r²SCAN molecular dynamics run on initially bare Mo(110), then modified (added S: 3.6 per nm²), recoil ejection of S from the surface, kick along the outward normal to the S atom, which has 4 S-Mo bonds to the surface and is outermost, 0.84 nm² cell at 0 K, one trajectory after a recoil of 7.057 eV finished: peak magnitude of the restoring force acting on the S recoil = 4.23 eV/Å, upward displacement of the S atom at maximum force = 0.80 Å, outgoing angle θ_out measured from the normal as the S gets clear of the surface = 0 deg, in-plane Ek of the S recoil as it escapes the surface = 0.00 eV, lattice kinetic energy as the departing S atom clears the slab = 0.13 eV, maximum atomic displacement in the slab as the S atom clears the surface = 0.20 Å